Computed values

Crystal, Space group, experimental value, Theory, Result
PbZnF4, "I41/a, No. 88", -, r2SCAN, mass density 6.46 g/cm³; energy above the lowest-energy combination of other phases 30 meV/atom; E_coh 3.85 eV per atom
Pd2B, Pnnm, "density 9.93 g/cm³ (anti-CaCl2 type, calculated from lattice constants, X-ray)", r2SCAN+rVV10, mass density 9.87 g/cm³; energy above the lowest-energy combination of other phases -21 meV/atom; E_coh 5.34 eV per atom; D(EF) 0.25 per eV per atom
BaCrO4, Pnma, "density 4.498 g/cm³ (orthorhombic, barite type)", r2SCAN+U, mass density 4.55 g/cm³; energy above the lowest-energy combination of other phases -171 meV/atom
CoBe, Pm-3m, density 6.307 g/cm³ (X-ray density), r2SCAN, mass density 6.62 g/cm³; energy above the lowest-energy combination of other phases 4 meV/atom; E_coh 4.44 eV per atom; D(EF) 0.85 per eV per atom
Ru5Ir3B4, R3m, -, r2SCAN, mass density 13.66 g/cm³; energy above the lowest-energy combination of other phases 55 meV/atom; E_coh 6.67 eV per atom; D(EF) 0.55 per eV per atom
RbBa3(N3)Te3, "P2/m, No. 10", -, r2SCAN, mass density 4.46 g/cm³; energy above the lowest-energy combination of other phases 18 meV/atom; E_coh 4.13 eV per atom
Y2Os5B4, "Fmmm, No. 69", -, r2SCAN, mass density 12.77 g/cm³; energy above the lowest-energy combination of other phases 72 meV/atom; E_coh 7.11 eV per atom; D(EF) 0.68 per eV per atom
Ta2O5, I41/amd, "Ta2O5 (phase not stated): density 8.2 g/cm³ (printed as specific gravity), cohesive energy 7.16 eV per atom (atomization enthalpy at 298 K, from measured heats, thermochemical cycle)", r2SCAN, mass density 7.60 g/cm³; energy above the lowest-energy combination of other phases -109 meV/atom; E_coh 7.39 eV per atom